Calculated properties

## Mo3Rh2Ni in P-6m2
PET-OMat-S (machine-learned potential) results
bulk modulus: 226 GPa

## Hf$_2$ZrTi$_3$Sn$_3$ in Amm2
DFT-r2SCAN results
bulk modulus: 121 GPa